Computed values

Formula; Method; Interface energy [J/m2]
interface between Y2C and ZnO(10-10); r²SCAN; -7.78
interface between Tl and GaP(100); r²SCAN; 1.18
HfB2 on ZnSe(001); r²SCAN; 1.00
interface between CoAl and Ge(100); r²SCAN; 1.20
interface between HfZn2 and diamond(100); r²SCAN; 3.12
interface between Ba and 6H-SiC(000-1); r²SCAN; 1.35
interface between ErSi and 6H-SiC(0001); r²SCAN; 2.02
CuGa2 on AlGaN2(000-1); r²SCAN; 1.05
Nb6C5 on In2AsP(001); r²SCAN; 0.98
interface between Gd3Si5 and AlGaAs2(001); r²SCAN; -0.14
interface between ScPd3 and 3C-SiC(100); r²SCAN; 1.47
interface between HfMo2 and 4H-SiC(000-1); r²SCAN; 0.54